{"compound": "CoPtMn2", "space_group": "I-4m2", "method": "HSE06 hybrid DFT", "remark": "doubtful: it includes the strain energy of another functional's geometry", "formation energy from the elements [eV atom⁻¹]": -0.32}
{"compound": "Fe2 Ga1 Ti1", "space_group": "P4/mmm", "method": "rVV10", "formation energy from the elements [eV atom⁻¹]": -0.30}
{"compound": "Ag1 Bi2 Pd9", "space_group": "P4/mmm", "method": "r2SCAN+SOC", "formation energy from the elements [eV atom⁻¹]": -0.15}
{"compound": "Ru1 Si1 Zr1", "space_group": "P4/nmm", "method": "MACE-MPA-0 (machine-learned potential)", "formation energy from the elements [eV atom⁻¹]": -0.79}
{"compound": "As4 In8 N3 Sb1", "space_group": "P3m1", "method": "r2SCAN meta-GGA", "formation energy from the elements [eV atom⁻¹]": -0.01}
{"compound": "Cu2 Ni1", "space_group": "Cmcm", "method": "BLYP", "remark": "doubtful: it includes the strain energy of another functional's geometry", "formation energy from the elements [eV atom⁻¹]": 0.07}
{"compound": "CO₂ (carbon dioxide)", "space_group": "P4₂/mnm", "method": "GGA-PBEsol", "remark": "doubtful: it includes the strain energy of another functional's geometry", "formation energy from the elements [eV atom⁻¹]": -1.25}
{"compound": "Co1 Fe1 Ga1", "space_group": "I4mm", "method": "WC", "formation energy from the elements [eV atom⁻¹]": -0.14}